HSE06 run on sapphire (Al₂O₃), Co interstitial defect (Coᵢ), charge 0, spin 1/2, about C1 symmetry, nucleus: Co with 4 O at 1.91 to 2.24 Å and 1 Al at 2.07 Å, part of the defect and with the most spin (remark: not checked against measurements; this charge is never the stable one) finished: quadrupole coupling eQVzz/h of ⁵⁹Co = -117 MHz, field-gradient asymmetry η = 0.37